Calculations on a neutral missing silicon atom (site 2 of 9) in CSi3 (Pm, No. 6) (24-atom cell) with r²SCAN+rVV10 yield a density of states within about 0.4 eV of the Fermi energy of 0.170 states/eV per atom.
Calculations on a neutral missing silicon atom in Hf2Si2PI (P4mm, No. 99) (24-atom cell) with PBE yield a density of states within about 0.4 eV of the Fermi energy of 0.315 states/eV per atom.